* hydrogenated a-Si containing 10 atomic percent hydrogen (represented by H$_{12}$Si$_{108}$), reaction Si-H + HCl → Si-Cl + H2 of one molecule with one Si-H bond, at one 1.49 Å bond picked for a low transition state, with the attacked Si bonded to H at 1.49, Si at 2.40, Si at 2.44 and Si at 2.47 Å, and the leaving H to 1 Si: transition-state theory on r2SCAN+rVV10 (remark: not checked against measurements; a learned potential made the glass; other bonds change too; may be several orders of magnitude too high; the highest of 2 saddles; a higher saddle may lie on the way; no tunnelling or back reaction) log10 of the rate constant in s⁻¹ (once the molecule is beside the bond, 25 °C) -4.8
* inward diffusion of F at the stepped Ir(211) surface, the most weakly bound atom of an adsorbed layer of 5.5 F atoms/nm² (4 per cell), with the others left on the surface, from its most stable site on the surface to that up to 2.15 Å deep: rev-vdW-DF2 + harmonic transition-state theory (remark: not checked against measurements; the saddle leads to a state with a displaced host atom) log10 of the rate constant in s⁻¹ (200 °C) -39.9, log10 of the rate constant in s⁻¹ (300 °C) -30.8, log10 of the rate constant in s⁻¹ (400 °C) -24.4
* O out-diffusion at Si-terminated NbSi$_{2}$(10$\bar{1}$2), 1.0 O atoms/nm², from its most stable site up to 2.15 Å deep to that on the surface: BEEF-vdW + harmonic transition-state theory on rescaled rev-vdW-DF2 geometries and vibrations (remark: not checked against measurements; the saddle leads to a state with a displaced host atom) log10 of the rate constant in s⁻¹ (200 °C) 11.9, log10 of the rate constant in s⁻¹ (300 °C) 12.1, log10 of the rate constant in s⁻¹ (400 °C) 12.2
* Cl in-diffusion at Si-terminated PtSi(011), axes b < a < c, 1.3 Cl atoms/nm², from its most stable site on the surface to that 2.37 to 4.73 Å deep: BEEF-vdW + harmonic transition-state theory on rescaled rev-vdW-DF2 geometries and vibrations (remark: not checked against measurements; rough, as the saddle is mainly a motion of other atoms; the saddle leads to a state with a displaced host atom) log10 of the rate constant in s⁻¹ (200 °C) -60.5, log10 of the rate constant in s⁻¹ (300 °C) -47.8, log10 of the rate constant in s⁻¹ (400 °C) -38.9
* outward phosphorus transport at the MoSi$_{2}$(112) surface (tetragonal phase, Si termination), 1.2 P atoms/nm², from its most stable site up to 2.15 Å deep to that on the surface: RPBE + harmonic transition-state theory on rescaled rev-vdW-DF2 geometries and vibrations (remark: not checked against measurements; a host atom moved far off its site; metastable, as a structure with a displaced host atom lies over 1 eV lower; the saddle leads to a state with a displaced host atom) log10 of the rate constant in s⁻¹ (200 °C) 12.5, log10 of the rate constant in s⁻¹ (300 °C) 12.7, log10 of the rate constant in s⁻¹ (400 °C) 12.7
* outward diffusion of F at the Mo(100) surface, 1.3 F atoms/nm², from its most stable site 2.15 to 4.3 Å deep to that up to 2.15 Å deep: BEEF-vdW + harmonic transition-state theory on rescaled rev-vdW-DF2 geometries and vibrations (remark: not checked against measurements) log10 of the rate constant in s⁻¹ (200 °C) 10.0, log10 of the rate constant in s⁻¹ (300 °C) 10.5, log10 of the rate constant in s⁻¹ (400 °C) 10.9
* GeSe glass, reaction Ge-Se + NH3 → Ge-NH2 + H-Se of one molecule with one Ge-Se bond, at one 2.5 Å bond picked for a low transition state, with the attacked Ge bonded to 2 Se, and the leaving Se to 2 Ge at an angle of 93° to the bond: transition-state theory on r2SCAN+rVV10 (remark: not checked against measurements; a learned potential made the glass; may be several orders of magnitude too high; the attacked bond doesn't fully break; no tunnelling or back reaction) log10 of the rate constant in s⁻¹ (once the molecule is beside the bond, 25 °C) -14.7, log10 of the rate per bond in s⁻¹ (in equilibrium with the gas at 1 bar, 25 °C) -15.0
* non-crystalline silicon oxycarbide containing 9 atom % C but no H (simulation cell Si$_{42}$C$_{10}$O$_{64}$), reaction Si-O + HBr → Si-Br + H-O of one molecule with one Si-O bond, at one 1.66 Å bond picked as typical, with the attacked Si bonded to 3 O and 1 C, and the leaving O to 2 Si at an angle of 129° to the bond: transition-state theory on r2SCAN+rVV10 (remark: not checked against measurements; the glass is a bond-switching model; may be several orders of magnitude too high; rough, as the saddle's unstable mode wasn't resolved; the attacked bond doesn't fully break; no tunnelling or back reaction) log10 of the rate constant in s⁻¹ (once the molecule is beside the bond, 25 °C) -24.9, log10 of the rate per bond in s⁻¹ (in equilibrium with the gas at 1 bar, 25 °C) -25.9
* Al$_{3}$O$_{3}$N glass, reaction Al-O + NH3 → Al-NH2 + H-O of one molecule with one Al-O bond, at one 1.98 Å bond picked for a low transition state, with the attacked Al bonded to 4 O and 1 N, and the leaving O to 3 Al at angles of 89° and 138° to the bond: transition-state theory on r2SCAN+rVV10 (remark: not checked against measurements; a learned potential made the glass; other bonds change too; the search is unsure in glasses with a metal; includes the molecule's move from another atom, where it may react more easily; rough, as the saddle's unstable mode wasn't resolved; the attacked bond doesn't fully break; a higher saddle may lie on the way; no tunnelling or back reaction) log10 of the rate constant in s⁻¹ (once the molecule is beside the bond, 400 °C) 8.9, log10 of the rate constant in s⁻¹ (once the molecule is beside the bond, 900 °C) 10.6
* inward diffusion of Cl at the Al/Ru-terminated RuAl(110) surface, 1.3 Cl atoms/nm², from its most stable site on the surface to that 2.15 to 4.3 Å deep: rev-vdW-DF2 + harmonic transition-state theory (remark: not checked against measurements; the saddle leads to a state with a displaced host atom) log10 of the rate constant in s⁻¹ (200 °C) -56.0, log10 of the rate constant in s⁻¹ (300 °C) -44.2, log10 of the rate constant in s⁻¹ (400 °C) -35.8
* inward diffusion of P at the Sc-terminated ScSi(010) surface, axes c < a < b, 1.7 P atoms/nm², from its most stable site on the surface to that 2.15 to 4.3 Å deep: r2SCAN+rVV10 + harmonic transition-state theory on rescaled rev-vdW-DF2 geometries and vibrations (remark: not checked against measurements; run without spin, though it may be magnetic; the saddle leads to a state with a displaced host atom) log10 of the rate constant in s⁻¹ (200 °C) -30.7, log10 of the rate constant in s⁻¹ (300 °C) -23.2, log10 of the rate constant in s⁻¹ (400 °C) -18.0
* amorphous ZnSnO3, reaction Sn-O + NH3 → Sn-NH2 + H-O of one molecule with one Sn-O bond, at one 2.06 Å bond picked as typical, with the attacked Sn bonded to 6 O, and the leaving O to 2 Zn and 2 Sn at angles of 91°, 98° and 104° to the bond: transition-state theory on r2SCAN+rVV10 (remark: not checked against measurements; a learned potential made the glass; other bonds change too; the search is unsure in glasses with a metal; includes the molecule's move from another atom, where it may react more easily; rough, as the saddle's unstable mode wasn't resolved; the attacked bond doesn't fully break; no tunnelling or back reaction) log10 of the rate constant in s⁻¹ (once the molecule is beside the bond, 400 °C) 8.4, log10 of the rate constant in s⁻¹ (once the molecule is beside the bond, 900 °C) 10.5
* F out-diffusion at Al-terminated NiAl(100), 1.5 F atoms/nm², from its most stable site 2.15 to 4.3 Å deep to that up to 2.15 Å deep: RPBE + harmonic transition-state theory on rescaled rev-vdW-DF2 geometries and vibrations (remark: not checked against measurements) log10 of the rate constant in s⁻¹ (200 °C) 11.7, log10 of the rate constant in s⁻¹ (300 °C) 11.9, log10 of the rate constant in s⁻¹ (400 °C) 12.1
* inward diffusion of C at the stepped Ru(10-15) surface, 1.0 C atoms/nm², from its most stable site on the surface to that up to 2.15 Å deep: BEEF-vdW + harmonic transition-state theory on rescaled rev-vdW-DF2 geometries and vibrations (remark: the same calculation in rev-vdW-DF2 missed its lab check; a lower route may have been missed) log10 of the rate constant in s⁻¹ (200 °C) 4.1, log10 of the rate constant in s⁻¹ (300 °C) 5.6, log10 of the rate constant in s⁻¹ (400 °C) 6.7
* TiO$_{2}$ glass, reaction Ti-O + H2S → Ti-SH + H-O of one molecule with one Ti-O bond, at one 1.96 Å bond picked as typical, with the attacked Ti bonded to 6 O, and the leaving O to 3 Ti at angles of 99° and 102° to the bond: transition-state theory on r2SCAN+rVV10 (remark: not checked against measurements; a learned potential made the glass; other bonds change too; the search is unsure in glasses with a metal; the attacked bond doesn't fully break; no tunnelling or back reaction) log10 of the rate constant in s⁻¹ (once the molecule is beside the bond, 400 °C) 7.8, log10 of the rate per bond in s⁻¹ (in equilibrium with the gas at 1 bar, 400 °C) -21.1, log10 of the rate constant in s⁻¹ (once the molecule is beside the bond, 900 °C) 10.1, log10 of the rate per bond in s⁻¹ (in equilibrium with the gas at 1 bar, 900 °C) -10.2
* amorphous SiBCN with 8% H (modelled as Si28B24N54C8H10), reaction Si-N + HBr → Si-Br + H-N of one molecule with one Si-N bond, at one 1.67 Å bond picked as typical, with the attacked Si bonded to 3 N and 1 C, and the leaving N to 3 Si at angles of 124° and 140° to the bond: transition-state theory on r2SCAN+rVV10 (remark: not checked against measurements; the glass is a bond-switching model; other bonds change too; this glass's gap and easiest reactions may be those of defects; the attacked bond doesn't fully break; no tunnelling or back reaction) log10 of the rate constant in s⁻¹ (once the molecule is beside the bond, 400 °C) 12.0, log10 of the rate per bond in s⁻¹ (in equilibrium with the gas at 1 bar, 400 °C) -46.8, log10 of the rate constant in s⁻¹ (once the molecule is beside the bond, 900 °C) 12.5, log10 of the rate per bond in s⁻¹ (in equilibrium with the gas at 1 bar, 900 °C) -24.8
* inward hopping of H at the Cu (100) facet, the most weakly bound atom of an adsorbed layer of 10.2 H atoms/nm² (6 per cell), with the others left on the surface, from its most stable site on the surface to that up to 2.15 Å deep, no tunneling: RPBE + harmonic transition-state theory on rescaled rev-vdW-DF2 geometries and vibrations (remark: not checked against measurements; metastable, as a structure with another adatom moved lies lower; a lower minimum on the outer side makes the barrier from there higher; rough, as the saddle is mainly a motion of other atoms; the saddle leads to a state with another adatom moved) log10 of the rate constant in s⁻¹ (200 °C) 10.6, log10 of the rate constant in s⁻¹ (300 °C) 11.1, log10 of the rate constant in s⁻¹ (400 °C) 11.4
* outdiffusion of atomic nitrogen at the silicon/titanium-terminated Ti$_{5}$Si$_{3}$(0001) surface, 2.1 N atoms/nm², from its most stable site 2.15 to 4.3 Å deep to that up to 2.15 Å deep: BEEF-vdW + harmonic transition-state theory on rescaled rev-vdW-DF2 geometries and vibrations (remark: not checked against measurements) log10 of the rate constant in s⁻¹ (200 °C) -21.4, log10 of the rate constant in s⁻¹ (300 °C) -15.4, log10 of the rate constant in s⁻¹ (400 °C) -11.1
* amorphous LaAlO3, reaction Al-O + CH3OH → Al-OCH3 + H-O of one molecule with one Al-O bond, at one 1.75 Å bond picked as typical, with the attacked Al bonded to 4 O, and the leaving O to 2 Al and 2 La at angles of 85°, 121° and 126° to the bond: transition-state theory on r2SCAN+rVV10 (remark: not checked against measurements; a learned potential made the glass; other bonds change too; the search is unsure in glasses with a metal; includes the molecule's move from another atom, where it may react more easily; the attacked bond doesn't fully break; a higher saddle may lie on the way; no tunnelling or back reaction) log10 of the rate constant in s⁻¹ (once the molecule is beside the bond, 400 °C) 8.2, log10 of the rate constant in s⁻¹ (once the molecule is beside the bond, 900 °C) 10.4
* WO$_{3}$ glass, reaction W-O + NH3 → W-NH2 + H-O of one molecule with one W-O bond, at one 1.93 Å bond picked as typical, with the attacked W bonded to 6 O, and the leaving O to 2 W at an angle of 109° to the bond: transition-state theory on r2SCAN+rVV10 (remark: not checked against measurements; a learned potential made the glass; its cells are open ones, with large voids; may be several orders of magnitude too high; the search is unsure in glasses with a metal; the attacked bond doesn't fully break; no tunnelling or back reaction) log10 of the rate constant in s⁻¹ (once the molecule is beside the bond, 25 °C) -8.6, log10 of the rate per bond in s⁻¹ (in equilibrium with the gas at 1 bar, 25 °C) -8.6
* amorphous Ga2O3, reaction Ga-O + NH3 → Ga-NH2 + H-O of one molecule with one Ga-O bond, at one 2.01 Å bond picked as typical, with the attacked Ga bonded to 6 O, and the leaving O to 3 Ga at angles of 112° and 136° to the bond: transition-state theory on r2SCAN+rVV10 (remark: not checked against measurements; a learned potential made the glass; other bonds change too; may be several orders of magnitude too high; the search is unsure in glasses with a metal; rough, as the saddle's unstable mode wasn't resolved; a higher saddle may lie on the way; no tunnelling or back reaction) log10 of the rate constant in s⁻¹ (once the molecule is beside the bond, 25 °C) -1.9
* amorphous As2Se3, reaction As-As + HF → As-F + H-As of one molecule with one As-As bond, at one 2.57 Å bond picked for a low transition state, with the attacked As bonded to 2 Se and 1 As, and the leaving As to 2 Se and 1 As at angles of 93° and 104° to the bond: transition-state theory on r2SCAN+rVV10 (remark: not checked against measurements; a learned potential made the glass; other bonds change too; may be several orders of magnitude too high; the highest of 2 saddles; rough, as the saddle's unstable mode wasn't resolved; no tunnelling or back reaction) log10 of the rate constant in s⁻¹ (once the molecule is beside the bond, 25 °C) -7.4, log10 of the rate per bond in s⁻¹ (in equilibrium with the gas at 1 bar, 25 °C) -8.4
* near-surface diffusion of Cl deeper into Co/Si-terminated CoSi(100), 1.3 Cl atoms/nm², from its most stable site on the surface to that 2.15 to 4.3 Å deep: r2SCAN+rVV10 + harmonic transition-state theory on rescaled rev-vdW-DF2 geometries and vibrations (remark: not checked against measurements; the slab may have a lower magnetic state; a lower route may have been missed; the saddle leads to a state with a displaced host atom) log10 of the rate constant in s⁻¹ (200 °C) -101.5, log10 of the rate constant in s⁻¹ (300 °C) -81.7, log10 of the rate constant in s⁻¹ (400 °C) -67.8
* organosilicate glass (SiCOH) with one methyl group to three Si (modelled as Si30C10O55H30), reaction Si-CH3 + H2S → Si-SH + CH4 of one molecule with one Si-CH3 bond, at one 1.84 Å bond picked for a low product, with the attacked Si bonded to 3 O and 1 C, and the leaving C to 3 H and 1 Si at angles of 110°, 111° and 112° to the bond: transition-state theory on r2SCAN+rVV10 (remark: not checked against measurements; the glass is a bond-switching model; may be several orders of magnitude too high; no tunnelling or back reaction) log10 of the rate constant in s⁻¹ (once the molecule is beside the bond, 25 °C) -32.7, log10 of the rate per bond in s⁻¹ (in equilibrium with the gas at 1 bar, 25 °C) -32.9